DFT results

r2SCAN predicts that the point defect Ga_Sn (site 1 of 3) in Sn5Ge11 (Pmm2, orthorhombic) (on 1 of 10 sublattice sites) has a mean density of states in a window of roughly ±0.4 eV centred on EF of 0.110 states/eV per atom. LDA predicts that the point defect Bi_Si in Y5Si3 (P63/mcm, hexagonal) (16.7% Bi substitution) has a mean density of states in a window of roughly ±0.4 eV centred on EF of 0.706 states/eV per atom. PBEsol predicts that Sb substituting for Ta (site 4 of 4) in Ta2NbN3 (P3) (25% Sb) has a mean density of states in a window of roughly ±0.4 eV centred on EF of 0.296 states/eV per atom. r2SCAN gives the point defect P_O in PdCoO2 delafossite (on 1 of 14 sublattice sites) a mean density of states in a window of roughly ±0.4 eV centred on EF of 0.326 states/eV per atom. PBE+D3(BJ) gives CuNi3I8 (C2/m, monoclinic) a mean density of states in a window of roughly ±0.4 eV centred on EF of 0.625 states/eV per atom, a near-EF spin polarization of 13.77 % and a largest single-site spin moment (m_max) of 1.133 Bohr magnetons. r2SCAN predicts that PdSe2 (Pa-3, cubic) has a mean density of states in a window of roughly ±0.4 eV centred on EF of 0.534 states/eV per atom. rev-vdW-DF2 predicts that WMoPt2 (Pmm2, orthorhombic) has a mean density of states in a window of roughly ±0.4 eV centred on EF of 0.654 states/eV per atom, a modulus of rigidity (Hill average) of 153.8 GPa, a Hill Young's modulus EH of 393.8 GPa and a Hill-averaged Poisson ratio of 0.281. PBEsol gives SnBi (Imm2, orthorhombic) (biaxially strained by +2.4% in the (100) plane) a mean density of states in a window of roughly ±0.4 eV centred on EF of 0.530 states/eV per atom.